beta-Si₃N₄, magnesium–silicon defect pair (Mg_Si–Si_N), charge -1, C1 symmetry, local vibrational mode: the 2nd highest of 6, mostly of atoms other than the defect's Mg by r²SCAN (remark: the structure may be metastable in r2SCAN) -> harmonic wavenumber 1224 cm-1, harmonic wavenumber (¹⁵N in place of ¹⁴N at an N 1.92 Å from the defect's Mg) 1202 cm-1
pristine Ru(0001), band of the skeletal bend at O bonded to Al, C and Ru (mixed with the skeletal bend at Al bonded to C, O and three Ru; rock of CH3 bonded to C; the lower in wavenumber of 2 such; one mode per cell) at the reacting site after the step AlMe2(OiPr) → AlMe(OiPr)* + Me*, simulation cell of 1.0 nm² by GGA-PBEsol (remark: such values missed their lab check in r2SCAN+rVV10; the product may have lower forms) -> harmonic wavenumber 411 cm-1
a-SiO₂ terminated by OH at an areal density of 4.1 nm⁻², band of the bend of OH bonded to Si (mixed with the motion of the slab's own bonds; the lower in wavenumber of 2 such; one mode per cell) at the reacting site before the step O-H* + SiMe3Cl → O-SiMe2Cl* + CH4, simulation cell of 1.5 nm² by GGA-PBEsol (remark: such values missed their lab check in r2SCAN+rVV10; one small patch, and a learned potential made the glass; less sure, as it couples to atoms that were held) -> harmonic wavenumber 812 cm-1
quartz-type GeO₂, boron substitutional on germanium (B_Ge), charge -1, C2 symmetry, local vibrational mode: the 2nd highest of 4, in a phonon gap by HSE06 at r2SCAN's lattice (remark: its lab check passed, but had no case like this) -> harmonic wavenumber 804 cm-1
bixbyite Y₂O₃, zirconium–hydrogen defect pair (Zr_Y–Hᵢ), charge 0, C1 symmetry, local vibrational mode: the 2nd highest of 3 by PBEsol at r2SCAN's lattice -> harmonic wavenumber 1058 cm-1
pristine Ir(111), band of the bend of CH bonded to two C and Pt (mixed with the C-C stretch of CH bonded to two C and Pt; the 2nd highest in wavenumber of 4 such; one mode per cell) at the reacting site after the step Pt(MeCp)Me3 → C9H15Pt* + H* (Pt(MeCp)Me3 dissociates at a C-H bond of the ring's methyl), simulation cell of 1.0 nm² by r2SCAN+rVV10 (remark: such values missed their lab check in r2SCAN+rVV10; the product may have lower forms) -> harmonic wavenumber 1079 cm-1
wurtzite GaN, beryllium substitutional on gallium (Be_Ga), charge -1, C3v symmetry, local vibrational mode: the 2nd highest of 2, in a phonon gap by r²SCAN (remark: its lab check passed, but had no case like this) -> harmonic wavenumber 472 cm-1, harmonic wavenumber (¹⁵N in place of ¹⁴N at an N 1.83 Å from the defect's Be) 466 cm-1
2H-MoS2 in P63/mmc, C on S's site next to F on S's site, 2H polytype, at the measured lattice, charge -1, Cs symmetry, local vibrational mode: the highest of 4 by GGA-PBEsol -> harmonic wavenumber 721 cm-1